{"formula": "cubic BAs", "sg": "F-43m", "case": "interstitial N, charge -1", "xc": "DFT (PBEsol)", "remark": "from a small supercell, whose images affect the defect strongly; rough, as it relaxed to another structure than r2SCAN's; that move may be an artifact of one k-point; rough, as its distortion may be an artifact of one k-point", "dNN(N–B) [Å]": 1.40, "dNN(N–As) [Å]": 1.74, "N–As distance to the 2nd nearest As atom [Å]": 2.30, "N–B distance to the 2nd nearest B atom [Å]": 2.51}